DFT results

one P atom on a free-standing h-BN sheet one atomic layer thick with a hole made by removing one six-membered ring, its 6 edge atoms each bearing a single H, where it lands
functional: rev-vdW-DF2 on r2SCAN+rVV10 geometries
net spin moment: 1 Bohr magnetons

missing In atom near the interface of an Al$_2$O$_3$ film on In$_{0.5}$Ga$_{0.5}$As(110), 2.6 Å into the In0.5Ga0.5As from interface 2, the lower (110) face of In0.5Ga0.5As against Al2O3, at a site bonded to 4 As
functional: HSE06 hybrid DFT
remark: one site in one model; the defect moves or rebonds away from this site
total spin magnetisation in charge state +2: 1 Bohr magnetons
shortest As-As distance across the vacancy in charge state +2: 2.47 Å
Hirshfeld spin moment of the As atom carrying the most spin, charge state +2: 0.45 Bohr magnetons

Si dangling bond (backed by two Si and one Ge) with B in place of the Si near the interface of SiO2 on Si0.5Ge0.5(001) strained to Si, 0.8 Å into the Si0.5Ge0.5 from interface 2
functional: HSE06 hybrid DFT
remark: one site in one model
total spin magnetisation in charge state 0: 0.00 Bohr magnetons
d(B–Si), shortest bond of the B atom, q = 0: 2.040 Å
intrinsic atomic orbital (IAO) partial charge of B in charge state 0: -0.38 e

Zn_Hf near the a-HfO$_2$/a-InGa$_3$Zn$_2$O$_8$ interface, 5.6 Å into the amorphous HfO2 from interface 2, at a site bonded to 7 O
functional: HSE06 hybrid DFT
remark: one site in one model
total spin magnetisation in charge state -1: 1 Bohr magnetons
d(Zn–O), shortest bond of the Zn atom, q = -1: 1.949 Å
intrinsic atomic orbital (IAO) partial charge of Zn in charge state -1: 1.53 e
Hirshfeld spin moment of the O atom carrying the most spin, charge state -1: 0.46 Bohr magnetons

in-plane V_S–V_S complex in freestanding single-layer 2H-MoS$_2$
functional: HSE06 hybrid DFT
remark: the spin is unsure; such sites, shapes and spins missed their lab check
N_↑ − N_↓ (q = -2): 2 Bohr magnetons

complex of one oxygen vacancy and 2 fluorine atoms near the a-La$_2$O$_3$/a-SiO$_2$ interface, 1.8 Å into the amorphous La2O3 from interface 1
functional: HSE06 hybrid DFT
remark: one site in one model
total spin magnetisation in charge state +2: 0.00 Bohr magnetons

one F atom on suspended monolayer hexagonal BN with a 21.8° tilt boundary composed of pentagon and heptagon rings that has B–B bonds, the relaxed defect's two sides differ, and one is called the upper, at the transition state for passing through
functional: rev-vdW-DF2 on r2SCAN+rVV10 geometries
remark: bonds of the sheet break open
net spin moment: 1 Bohr magnetons

Si vacancy near the interface of SiO$_2$ on the polar faces of 4H-SiC (model 3), 3.2 Å into the 4H-SiC from interface 1, the Si face, (0001), of 4H-SiC against SiO2, at a site bonded to 4 C
functional: HSE06 hybrid DFT
remark: one site in one model; the defect moves or rebonds away from this site
total spin magnetisation in charge state +1: 1 Bohr magnetons
shortest C-C distance across the vacancy in charge state +1: 1.56 Å
Hirshfeld spin moment of the C atom carrying the most spin, charge state +1: 0.48 Bohr magnetons

Ga_Hf near the a-HfO$_2$/a-InGaZn$_4$O$_7$ interface, 1.0 Å into the amorphous HfO2 from interface 1, at a site bonded to 7 O
functional: HSE06 hybrid DFT
remark: one site in one model
total spin magnetisation in charge state -1: 0.00 Bohr magnetons
d(Ga–O), shortest bond of the Ga atom, q = -1: 1.850 Å
intrinsic atomic orbital (IAO) partial charge of Ga in charge state -1: 1.05 e

substitutional Au on the Si sublattice with added H, near the interface of HfO$_2$/SiO$_2$ on Si$_{0.75}$Ge$_{0.25}$(001) with the in-plane lattice constant of Si, 3.0 Å into the Si0.75Ge0.25 from interface 1, the upper (001) face of Si0.75Ge0.25 against SiO2
functional: HSE06 hybrid DFT
remark: one site in one model
total spin magnetisation in charge state +1: 1 Bohr magnetons
Hirshfeld spin moment of the Si atom carrying the most spin, charge state +1: 0.24 Bohr magnetons

near-interface V_O–H defect in the Al$_2$O$_3$/GaN(0001) stack, 1.1 Å into the amorphous Al2O3 from interface 1, the Ga face, (0001), of GaN against Al2O3
functional: HSE06 hybrid DFT
remark: one site in one model; its depth differs with its charge
total spin magnetisation in charge state -1: 0.00 Bohr magnetons
d(H–Al), shortest bond of the H atom, q = -1: 1.587 Å
intrinsic atomic orbital (IAO) partial charge of H in charge state -1: -0.27 e

interstitial O near the interface of ZrO$_2$/SiO$_2$ on Si(001), 0.6 Å into the Si from interface 1, the upper (001) face of Si against SiO2, bonded to 2 Si at charge 0
functional: HSE06 hybrid DFT
remark: one site in one model; the defect moves or rebonds away from this site
total spin magnetisation in charge state 0: 0.00 Bohr magnetons
d(O–Si), shortest bond of the O atom, q = 0: 1.611 Å
intrinsic atomic orbital (IAO) partial charge of O in charge state 0: -0.91 e

near-interface V_P, fully strained (pseudomorphic) In$_{0.5}$Ga$_{0.5}$P on GaAs(001), 3.5 Å into the In0.5Ga0.5P from interface 1, at a site bonded to 2 Ga + 2 In
functional: HSE06 hybrid DFT
remark: one site in one model
total spin magnetisation in charge state -2: 1 Bohr magnetons
d$_{min}$(Ga-In) across the vacancy, q = -2: 2.76 Å
Hirshfeld spin moment of the In atom carrying the most spin, charge state -2: 0.21 Bohr magnetons

O vacancy near the SiO$_2$/Si(001) interface (model 3), 0.4 Å into the amorphous SiO2 from interface 1, at a site bonded to 2 Si
functional: HSE06 hybrid DFT
remark: one site in one model
total spin magnetisation in charge state +1: 1 Bohr magnetons
shortest Si-Si distance across the vacancy in charge state +1: 4.63 Å
Hirshfeld spin moment of the Si atom carrying the most spin, charge state +1: 0.56 Bohr magnetons

interstitial O near the SiO$_2$/GaN(1$\bar{1}$00) interface, 0.5 Å into the amorphous SiO2 from interface 1, bonded to 2 Si at charge 0, bonded to 2 Si at charge -2
functional: HSE06 hybrid DFT
remark: one site in one model; the defect moves or rebonds away from this site
total spin magnetisation in charge state -1: 1 Bohr magnetons
d(O–Si), shortest bond of the O atom, q = -1: 1.620 Å
intrinsic atomic orbital (IAO) partial charge of O in charge state -1: -0.90 e
Hirshfeld spin moment of the N atom carrying the most spin, charge state -1: 0.53 Bohr magnetons

complex of one oxygen vacancy and 2 fluorine atoms near the a-HfO$_2$/a-Al$_2$O$_3$ interface, 0.1 Å into the amorphous Al2O3 from interface 1
functional: HSE06 hybrid DFT
remark: one site in one model; its depth differs with its charge
total spin magnetisation in charge state +2: 0.00 Bohr magnetons